Simulation summary

Compound & Symmetry & Functional & Formation energy [eV/atom] \\
\hline
AcLuS$_3$ & Cmcm & HSE & -2.39 \\
CdIn2GeSb2As2 & Fmm2 & DFT-LDA & -0.05 \\